Compound	Space group	Functional	Average on-site harmonic force constant for titanium [N/m]	Average on-site harmonic force constant for germanium [N/m]	Average on-site harmonic force constant for oxygen [N/m]
TiGeO4	P21/c	r²SCAN	304	374	246